{"formula": "bare monoclinic HfO2(001)", "case": "surface Hf atom (bonded to 6 O, and to Cl of the adsorbate; 1.0 Å below the adsorbate-free surface's top heavy atom) beside reacted TaCl5 (split into Cl4Ta (on Hf and O) and Cl (on Hf)), coverage 0.95 per nm²", "xc": "HSE06 ΔSCF on r²SCAN+rVV10 geometries", "remark": "its lab check passed, but had no case like this; the surface is metastable, as it has a lower form; other products may be lower; less sure for a transition metal in a compound", "Hf 4f7/2 binding energy shift relative to the substrate peak [eV]": 0.35}